r2SCAN+rVV10 run on clean Ru(0001), reaction Ru(chd)(CO)3 → Ru(chd)(CO)2* + CO* (Ru(chd)(CO)3 = tricarbonyl(1,3-cyclohexadiene)ruthenium) at a full inhibitor layer of 3-hexyne (bound by hexyne → C6H9* + ½ H2; 3.2 per nm²), less one molecule per cell,, 1.57 nm² cell (remark: not checked against measurements; other bonds change too; the inhibitors move aside, over an unknown barrier) finished: reaction energy from the separated reactants to the adsorbed products = -2.61 eV
r2SCAN+rVV10//rev-vdW-DF2 run on the reaction C2H5* → C2H4* + H* on Rh(111) (remark: not checked against measurements; the slab's lower magnetic state isn't used) finished: reaction energy relative to isolated adsorbed species, without coadsorbate interactions = -0.46 eV
optB88-vdW//rev-vdW-DF2 run on the reaction CH3NC(CH3)NC* → CH3CNCH3* + CN* on Al/Rh-terminated RhAl(110) (remark: not checked against measurements) finished: reaction energy relative to isolated adsorbed species, without coadsorbate interactions = -0.05 eV
RPBE//rev-vdW-DF2 run on SiF4* → SiF3* + F* on Co/Si-terminated CoSi(100) (remark: not checked against measurements) finished: reaction energy relative to isolated adsorbed species, without coadsorbate interactions = -0.45 eV
rev-vdW-DF2 run on Langmuir–Hinshelwood reaction AlI2* + Ti(N(CH3)2)2Cl2* → AlClI2* + Ti(N(CH3)2)2Cl* on the Al-terminated (110) facet of γ-phase TiAl (remark: this method puts whole depositions too far uphill) finished: reaction energy relative to isolated adsorbed species, without coadsorbate interactions = 0.17 eV
RPBE//rev-vdW-DF2 run on the reaction MoH2Cp2* → MoH2(cyclo[CCHCHCHCH])(Cp)* + H* on Si-terminated tetragonal MoSi2(112) (remark: this method puts whole depositions too far uphill) finished: reaction energy relative to isolated adsorbed species, without coadsorbate interactions = -0.62 eV
rev-vdW-DF2//r2SCAN+rVV10 run on amorphous TiO2 with 4.1 OH per 100 Å² of surface, reaction [C4H9S]* + HfCl4 → Cl* + [C4H9S]HfCl3 at a full inhibitor layer of butanethiol (bound by BuSH + OH* → C4H9S* + H2O; 2.7 per nm²), 1.46 nm² cell (remark: not checked against measurements; in the adsorbed product the ligand only bridges to the surface; one patch of a glass that a learned potential made) finished: reaction energy from the separated reactants to the adsorbed products = -1.17 eV
r2SCAN+rVV10//rev-vdW-DF2 run on elementary step CH3NC(CH3)NCH* + * → CH3NC(CH3)NC* + H* on Ni(111) (remark: not checked against measurements) finished: reaction energy relative to isolated adsorbed species, without coadsorbate interactions = -0.22 eV
r2SCAN+rVV10//rev-vdW-DF2 run on formation of NH2* and C* from CNH2* on the Si/Ti termination of C54-TiSi2(131) (cell axes ordered a < b < c) (remark: not checked against measurements; the surface itself rearranges) finished: reaction energy relative to isolated adsorbed species, without coadsorbate interactions = -0.27 eV
ωB97M-V//r2SCAN+rVV10 run on stepped 4H-SiC(0001) surface with bilayer steps, H-terminated except at the reaction site, reaction C2H5* → H* + C2H4(g) (β-hydride elimination; the group's β H atom goes to the C atom that bore the alkyl) at two neighbouring atoms of a step's edge (C-C2H5 and C-H), 2.62 nm² cell (remark: not checked against measurements) finished: reaction energy with products at infinite separation = 0.55 eV, reaction energy to the adsorbed products, before desorption = 0.26 eV, desorption energy of the gaseous product = 0.28 eV
HSE06-D3(BJ)//r2SCAN+rVV10 run on H-covered GaN(0001), strained by −1.5% in its plane, reaction H* + H* → H2(g) (recombinative desorption) at two neighbouring top atoms (Ga-H and Ga-H), H on three top atoms in four, 1.02 nm² cell (remark: not checked against measurements) finished: reaction energy with products at infinite separation = 2.58 eV, reaction energy to the adsorbed products, before desorption = 2.31 eV, desorption energy of the gaseous product = 0.27 eV
r2SCAN+rVV10//rev-vdW-DF2 run on Al(CH3)I2* → Al(CH3)I* + I* on the Al-terminated θ-CuAl2(001) surface (remark: this method puts whole depositions too far uphill) finished: reaction energy relative to isolated adsorbed species, without coadsorbate interactions = -0.11 eV
rev-vdW-DF2//r2SCAN+rVV10 run on OH/NH-covered β-Si3N4(0001), with 6.0 OH nm⁻² and 6.0 NH nm⁻², reaction O-H* + Ru(cymene)(chd) → O-Ru(chd)(cymene·H)* (Ru(cymene)(chd) = (1,3-cyclohexadiene)(p-cymene)ruthenium), 1.50 nm² cell (remark: not checked against measurements; the slab has a lower form) finished: annealed-surface reaction energy, separated reactants to adsorbed products = 0.04 eV
rev-vdW-DF2//r2SCAN+rVV10 run on amorphous Al2O3 with 7.2 OH per 100 Å² of surface, reaction O-H* + MoOCl4 → O-MoOCl3* + HCl at a full inhibitor layer of bis(dimethylamino)dimethylsilane (bound by SiMe2(NMe2)2 + H* → SiC4H12N* + C2H7N; 1.8 per nm²), less one molecule per cell,, 1.11 nm² cell (remark: not checked against measurements; one patch of a glass that a learned potential made; other bonds change too; the slab has a lower form) finished: reaction energy from the separated reactants to the adsorbed products = -1.61 eV, E(separated products) − E(separated reactants) = -1.14 eV
PBE0-D3(BJ) on r2SCAN+rVV10 geometries run on SiOₓ (amorphous, x = 1.75, cell formula Si40O70), reaction Si-Si + HF → Si-F + H-Si of one molecule with one Si-Si bond, lowest found in a search over such bonds (remark: the same calculation in r2SCAN+rVV10 missed its lab check on reaction energies; the glass is a bond-switching model) finished: reaction energy relative to the gas-phase molecule and the pristine glass (negative = exothermic) = -1.74 eV
HSE06-D3(BJ)//r2SCAN+rVV10 with a ωB97M-V cluster correction run on H-covered Ge(001)-2×1, reaction H* + H* → H2(g) (recombinative desorption) at the two atoms of one dimer (Ge-H and Ge-H), 2.56 nm² cell (remark: not checked against measurements) finished: reaction energy with products at infinite separation = 1.51 eV, reaction energy to the adsorbed products, before desorption = 1.42 eV, desorption energy of the gaseous product = 0.09 eV
RPBE//rev-vdW-DF2 run on cyclo[CH(SiCl3)CHCHCHCH]* → Cp(ads) + SiCl3* on the Si-terminated (111) surface of NiSi2 (remark: not checked against measurements) finished: reaction energy relative to isolated adsorbed species, without coadsorbate interactions = -0.12 eV
r2SCAN+rVV10//rev-vdW-DF2 run on cyclo[CH(SiI2)CHCHCHCH]* → C5H5* + SiI2* on the Si-terminated (011) surface of MnP-type RhSi (b < a < c) (remark: not checked against measurements) finished: reaction energy relative to isolated adsorbed species, without coadsorbate interactions = 0.84 eV
optB88-vdW//rev-vdW-DF2 run on surface reaction SiH2(CH3)2_ads → SiH2CH3_ads + CH3_ads over Cu(111) (remark: not checked against measurements) finished: reaction energy relative to isolated adsorbed species, without coadsorbate interactions = 0.57 eV
rev-vdW-DF2//r2SCAN+rVV10 run on clean Re(0001), etch step ClF3(g) → ClF (on 3 Re) + F (on 1 Re) + F (on 3 Re) (ClF3 breaking its Cl-F bond), 1.05 nm² cell (remark: not checked against measurements) finished: energy of the product relative to the separated reactants = -6.60 eV
rev-vdW-DF2 run on elementary step O2_ads → 2 O_ads at the Si-terminated NbSi2(10-12) surface (remark: not checked against measurements; the surface itself rearranges) finished: reaction energy relative to isolated adsorbed species, without coadsorbate interactions = -5.13 eV
ωB97M-V//r2SCAN+rVV10 with a CCSD(T) cluster correction run on Si(111), with one H on each top Si atom, etch step (*Si)GeHF2 → *SiF + GeHF(g) (GeHF leaving), 1.15 nm² cell (remark: r2SCAN+rVV10 missed its lab check on desorption) finished: ΔE_rxn (to separated products) = 1.09 eV
optB88-vdW//rev-vdW-DF2 run on reaction C2* → 2 C* on Si-terminated HfSi(210) (axes b < c < a) (remark: not checked against measurements; the surface itself rearranges) finished: reaction energy relative to isolated adsorbed species, without coadsorbate interactions = 1.14 eV
rev-vdW-DF2//r2SCAN+rVV10 run on methylated amorphous SiO2 as a model for SiOCH, with 2.8 Si–CH3 nm⁻² and 1.4 OH nm⁻², reaction OH* + toluidine → C7H8N* + H2O (toluidine = p-toluidine), 1.45 nm² cell (remark: not checked against measurements; one patch of a glass that a learned potential made; the slab may have a lower form) finished: reaction energy from the separated reactants to the adsorbed products = -0.12 eV, E(separated products) − E(separated reactants) = 0.18 eV, desorption energy of the gaseous by-product = 0.30 eV